Simulation summary

| Formula | Space group | Method | 24 component of the elastic stiffness tensor in Voigt notation [GPa] | 25 component of the elastic stiffness tensor in Voigt notation [GPa] | 26 component of the elastic stiffness tensor in Voigt notation [GPa] | 34 component of the elastic stiffness tensor in Voigt notation [GPa] | 35 component of the elastic stiffness tensor in Voigt notation [GPa] | 36 component of the elastic stiffness tensor in Voigt notation [GPa] |
|---|---|---|---|---|---|---|---|---|
| Tl2GeSe3 | P-1, No. 2 | r²SCAN+rVV10 | -8.5 | 0.5 | 1.5 | 4.2 | 4.7 | 2.4 |